Calculated properties

Formula, Symmetry, Theory, Result
ScRuRhGa, F4̄3m, r2SCAN, mean Bader basin volume (Sc) 9.3 Å³; mean Bader basin volume (Ru) 18.6 Å³; mean Bader basin volume (Rh) 18.6 Å³; mean Bader basin volume (Ga) 12.8 Å³
RbPbSb, Pnma, r2SCAN+rVV10, "band centre from the valence band top (filled shells, Sb 5s) -8.88 eV; electrons per atom (filled shells, Sb 5p) 3.8; band centre from the valence band top (filled shells, Sb 5p) -2.12 eV"
NbRhSb, F-43m, r2SCAN, interband ε2 (3 eV) 21; interband ε2 (5 eV) 13
Ta₂RuPtSn₂, I4̄2d, HSE06, calculated least direct gap 1.56 eV; calculated band gap with spin-orbit coupling 1.39 eV; calculated least direct gap with spin-orbit coupling 1.50 eV
Ba₂PdPt₃In₄, P4̄m2, r2SCAN, "electrons per atom (filled shells, In 5s) 1.4; band centre from the Fermi level (filled shells, In 5s) -5.59 eV; electrons per atom (filled shells, In 5p) 2.1; band centre from the Fermi level (filled shells, In 5p) -2.85 eV"
PdGaF₆, P1̄, r2SCAN, shear modulus 34.2 GPa; Young's modulus 81.7 GPa; Poisson ratio 0.20; density 5.00 g/cm³; hydrostatic bulk modulus 41.2 GPa; universal anisotropy index 3.5
CrFeCoAl, F4̄3m, r2SCAN, interband ε2 (3 eV) 14; interband ε2 (5 eV) 6.9
C₁₄H₁₄O₂Se₂, P1̄, r2SCAN+rVV10, distance to the next valence band 0.14 eV
CaRuIn₅, P4/mmm, r2SCAN, mean interband ε2 from 800 to 2500 nm 34
TaPt8Ga2, C2/m, r2SCAN, colour CIELAB (L*) 79; colour CIELAB (a*) 0.00; colour CIELAB (b*) -1; colour CIELAB (C*) 1
Cs₅Au₂OI, Immm, r2SCAN+rVV10, "electrons per atom (filled shells, I 5p) 5.7; band centre from the valence band top (filled shells, I 5p) -3.54 eV"
EuGe(PO4)2, C2/m, r2SCAN+U, mean spins with what they induce (Eu) 7 μB